Simulation summary

Calculations on BaSrPdAg in Amm2 with r2SCAN meta-GGA yield an a-axis resistivity at 300 K of 15 μΩ·cm, a b-axis resistivity at 300 K of 20 μΩ·cm and a c-axis resistivity at 300 K of 24 μΩ·cm.
Calculations on KErS₂ in R-3m with r2SCAN+rVV10 and r2SCAN yield an average LO phonon energy of 36 meV.
With r2SCAN+rVV10, we obtain for double perovskite Cs₂AgAuCl₆ in I4/mmm a nearest-neighbour bond length d(Au–Cl) of 2.34 Å, a nearest-neighbour bond length d(Ag–Cl) of 2.40 Å and a nearest-neighbour bond length d(Cs–Cl) of 3.62 Å.
With r2SCAN meta-GGA, we obtain for BaZr(AsO₄)₂ in C2/m an E_form of -2.39 eV per atom.